SevenNet-l3i5 (machine-learned potential) predicts that Na6SiO in P-6m2 has a lowest optical phonon at the zone centre (negative if imaginary) of -206.3 cm⁻¹.
r2SCAN+D3(BJ) gives GaNbSe2Te2 in P-6m2 a density of 6.653 g/cm³, a mean distance to the nearest neighbour of 2.701 Å, a lattice constant a of 3.654 Å, a lattice constant c of 12.43 Å and a mean distance from the Ga site to its 6 nearest neighbours of 2.612 Å.
DFT-r2SCAN predicts that Si7C6Ge in Cm (at 2 GPa) has a volume of 11.8 Å³ per atom.
DFT-PBEsol gives PtNiGeSi in Pm (-1% biaxial strain in the (100) plane) a computed band gap of 0.00 eV.
SevenNet-l3i5 (machine-learned potential) predicts that Ba2HfPbO6 in P4/mmm has a volume of 15.6 Å³ per atom.
DFT (LDA) predicts that AlB3P4 in P-6m2 has a computed band gap of 0.64 eV.
DFT-PBE predicts that WMoN2 in P-3m1 (+3% uniaxial strain along [0001]) has a volume of 10.3 Å³ per atom.
PET-OMat-S (machine-learned potential) gives CuAu-ordered AlGaAs2 in P-4m2 a shear modulus (Hill average) of 39.62 GPa, a Young's modulus (Hill average) of 98.26 GPa and an energy relative to the Pmn21 structure of -4.22 meV/atom.
PET-OMat-S (machine-learned potential) gives GeTaCSn in P3m1 a volume of 19.1 Å³ per atom.
CHGNet 0.3.0 (machine-learned potential) predicts that spinel CuCr2Se4 (+1.6% uniaxial strain along [001], other dimensions held) has an energy relative to the unstrained cell of 1.393 meV/atom and a uniaxial stress, positive in tension of 1.261 GPa.
PBE+D3(BJ) gives MgZnSn2O6 in R3 a hole mass (harmonic mean over directions) of 2.104 m_e.
DFT-PBEsol gives GeSi3C3Sn in P3m1 a volume of 13.9 Å³ per atom.
DFT-PBEsol gives ZnAl in Fd-3m (on the lattice of LiAl) a density of states within about 0.2 eV of the Fermi level of 0.350 states/eV per atom and a mean Fermi velocity of 13.35 10⁵ m/s.
Experimentally, Bi (R-3m) has a bulk modulus of 31.6 GPa. DFT-PBE predicts that simple cubic bismuth has a bulk modulus of 47 GPa.
PET-OMat-S (machine-learned potential) gives Cd3Y2Al3 in P-6m2 (remark: without LO-TO splitting) a top optical phonon of 261 cm⁻¹.
r2SCAN+D3(BJ) predicts that Li4Ga4SSe7 in P3m1 has a volume of 20.0 Å³ per atom.
HSE06@PBE predicts that Zn8S5Se3 in P3m1 (-1% uniaxial strain along [1-100]) has a computed band gap of 2.45 eV.
DFT-PBE predicts that CoPtNi2 in R-3m has a volume of 12.4 Å³ per atom.
MACE-MPA-0 (machine-learned potential) gives rorisite (CaFCl) in P4/nmm (remark: without LO-TO splitting) a top optical phonon of 329 cm⁻¹.
r2SCAN+rVV10 gives InB3N4 in Imm2 an energy of formation of -0.19 eV per atom.
DFT (LDA) predicts that Janus SnSSe in P3m1 has a shear modulus (Hill average) of 23.20 GPa, a Young's modulus (Hill average) of 58.30 GPa, an elastic constant C11 of 126.2 GPa, an elastic constant C12 of 34.93 GPa and an elastic constant C13 of 21.15 GPa.
DFT-PBEsol gives La4YLuO9 in Cm (+1% biaxial strain in the (100) plane) a lattice constant a of 13.41 Å, a lattice constant b of 3.883 Å, a lattice constant c of 8.979 Å, a density of 7.066 g/cm³, a mean distance to the nearest neighbour of 2.290 Å and a shortest distance from Y to its first shell of neighbours of 2.217 Å.
LAK gives K2VPO6 in Fm-3m (at 9 GPa) a computed smallest direct gap of 0.854 eV.
CHGNet 0.3.0 (machine-learned potential) predicts that HfZrV2O8 in C222 has a volume of 13.1 Å³ per atom.